{"compound": "hexagonal In2GaAlO6", "space_group": "P-6m2", "system": "-3% (0001) biaxial strain", "method": "PBE", "lowest optical phonon at the zone centre (negative if imaginary) [cm⁻¹]": 83.52, "mean electronic relative permittivity": 4.165, "long-wavelength refractive index (mean over directions)": 2.041, "birefringence (extraordinary less ordinary index)": -0.010}
{"compound": "Mn3Co5", "space_group": "Im-3m", "method": "MEAM (force field)", "lowest optical phonon at the zone centre (negative if imaginary) [cm⁻¹]": -57.58}
{"compound": "MoSSe", "system": "2D sheet, +3% equibiaxial in-plane strain", "method": "PET-OMat-S (machine-learned potential)", "lowest optical phonon at the zone centre (negative if imaginary) [cm⁻¹]": 195.3}
{"compound": "rhombohedral InGaAl2O6", "space_group": "R3", "method": "PBE", "lowest optical phonon at the zone centre (negative if imaginary) [cm⁻¹]": 157.6, "mean electronic relative permittivity": 3.988, "long-wavelength refractive index (mean over directions)": 1.997, "birefringence (extraordinary less ordinary index)": -0.045}
{"compound": "orthorhombic ordered Hf0.5Ti0.5O2", "space_group": "Pmc2_1", "method": "PBEsol", "lowest optical phonon at the zone centre (negative if imaginary) [cm⁻¹]": 28.58, "mean electronic relative permittivity": 3.693, "long-wavelength refractive index (mean over directions)": 1.922, "experimental value": "Hf0.5Ti0.5O2 (orthorhombic, Pbcn): refractive index = 2.2 (film, at 550 nm, annealed, XPS Hf:Ti 0.38:0.62)"}
{"compound": "rhombohedral aluminum carbide", "system": "+3% (0001) biaxial strain", "method": "PBE", "lowest optical phonon at the zone centre (negative if imaginary) [cm⁻¹]": 170.4}
{"compound": "orthorhombic RuCo2PtAl4", "space_group": "Cmmm", "method": "LDA", "lowest optical phonon at the zone centre (negative if imaginary) [cm⁻¹]": 120.2}
{"compound": "CuPt-ordered In0.5Ga0.5P", "space_group": "R3m", "system": "-1% (0001) biaxial strain", "method": "LDA", "lowest optical phonon at the zone centre (negative if imaginary) [cm⁻¹]": 62.27}